{"formula": "SiH(CH3)3 on O-precovered Ru(0001) (9.8 O/nm²)", "case": "1.02 nm² of surface per periodic cell", "xc": "rev-vdW-DF2", "shortest H-Ru distance (adsorbate H, surface Ru) [Å]": 1.75, "C–Si bond length in the adsorbate [Å]": 1.86, "Si–H bond length in the adsorbate [Å]": 1.59}